Computed values

Experiment gives ZnSe (F-43m) an ionisation energy of 6.82 eV (vacuum-cleaved surface). When the (001) surface of ZnSe [P42/mnm] (12.0 Å film) is calculated with HSE06, the IP is 6.3 eV.
When a slab cut parallel to the (110) plane of Ti2La2O7 (about 12 Å thick (on the ordered crystal's own axes)) is calculated with LDA+SOC, the IP is 6.3 eV.
When a (100) slab of ZnCdMgTe3 [No. 44] (8.9 Å film) is calculated with v2-sregTM, the IP is 5.6 eV.
When a (11-20) slab of RhCsSe2 [No. 164] (9.7 Å film) is calculated with rev-vdW-DF2, the IP is 3.2 eV.